formula; space group; case; method; result
In4B3P7; Imm2; at 12 GPa; r2SCAN; V/N 16.8 Å3/atom
Co2WSi3; P-4m2, No. 115; (001) plane strained biaxially by +1.6%, remaining dimensions unchanged; SOGGA; "energy relative to the unstrained structure 10.24 meV/atom; mean in-plane stress σ_∥ (positive = tensile) 7.574 GPa"
C7H4NiO2S7; C2/c, No. 15; -; r²SCAN+D3(BJ); hole eff. mass (directional harmonic avg.) 3.966 m0
RuCu4Ni; Amm2, No. 38; -; SevenNet-l3i5 (machine-learned potential); frequency of the lowest Γ-point optical mode (negative values denote imaginary frequencies) 65.97 cm-1